Simulation summary

Compound  Symmetry  Case  Functional  Remark  Result
tetragonal calcium titanium rhodium phosphide (CaTiRhP2)  I-4m2, No. 119  on the lattice of CaMnRhP2  PBEsol+DMFT  -  maximum dynamically screened moment of a d shell in the paramagnetic state 0.304 μB; maximum instantaneous local moment of a d shell 1.657 μB; mass enhancement m*/m 1.182
orthorhombic Hf5In3 intermetallic  Cmmm, No. 65  -  PBEsol  -  lattice constant a 8.648 Å; lattice constant b 8.912 Å; unit-cell parameter c 4.365 Å; mass per unit volume 12.21 g/cc; avg. NN distance rNN 3.049 Å
orthorhombic silver aluminum sulfide (AgAlS2)  Pna2_1, No. 33  +3% uniaxial strain along [001]  r²SCAN  -  total energy per atom referenced to zero strain 5.082 meV per atom; applied uniaxial stress (σ > 0 for tension) 2.611 GPa
triclinic Y2Au2ZnHg2 intermetallic  P-1, No. 2  P-1 order with 75% unlike pairs  BEEF-vdW  doubtful: it includes the strain energy of another functional's geometry  formation energy from the elements -0.39 eV atom⁻¹
Sb4SeS2  R-3m  -  HSE06  doubtful: it includes the strain energy of another functional's geometry  formation energy from the elements -0.10 eV atom⁻¹
SbGaO3  Pnma  -  vdW-DF-cx  doubtful  reciprocal of the direction-averaged inverse hole effective mass 2.462 m_e
monoclinic sodium thallium iron oxide (Na2TlFeO4)  P2/m, No. 10  -  r²SCAN  doubtful  reciprocal of the direction-averaged inverse hole effective mass 2.130 m_e
monoclinic ReAu3Cu intermetallic  C2/c, No. 15  -3% biaxial strain in the (100) plane, other dimensions held  r²SCAN  -  near-Fermi-level density of states (DOS, window half-width ≈ 0.2 eV) 0.492 states/eV per atom; spin polarisation in the vicinity of the Fermi level 18.00 %; maximum local spin moment 1.651 μB
Ti3TaCo4  P4/mmm  -  r²SCAN  -  near-Fermi-level density of states (DOS, window half-width ≈ 0.2 eV) 1.091 states/eV per atom
orthorhombic Pb2HgSSe2  Cmc2_1, No. 36  -  LDA  -  bulk modulus B0 46 GPa
trigonal Pb3HfTiMnO9  P3m1, No. 156  -  MACE-MPA-0 (machine-learned potential)  -  wavenumber of the lowest-lying optical phonon at the Brillouin zone centre (negative if imaginary) -51.47 1/cm
TiAg3  I4/mmm  -  CHGNet 0.3.0 (machine-learned potential)  -  VRH shear modulus G 33.81 GPa; isotropic Young's modulus in the Voigt–Reuss–Hill (VRH) scheme 92.56 GPa; elastic constant C11 140.9 GPa; elastic constant C12 110.5 GPa; elastic constant C13 101.1 GPa; elastic constant C33 150.0 GPa